compound  case  method  remark  ΔE‡ from the separately adsorbed reactants [eV]
reaction Ru(chd)(CO)3* + O* → Ru(chd)(CO)2* + CO2* on Ru(0001) precovered with 5.0 O per nm²  1.59 nm² cell, chd: 1,3-cyclohexadiene  r2SCAN+rVV10//rev-vdW-DF2  the same calculation in rev-vdW-DF2 missed its lab check on clean surfaces' barriers; the barrier may be too low, as DFT didn't follow the whole path; DFT didn't follow the whole path  1.83
reaction CH3CH2OH* + I* → CH3CH2O* + HI* on the Mo(110) surface  -  r2SCAN+rVV10//rev-vdW-DF2  the same calculation in rev-vdW-DF2 missed its lab check  1.34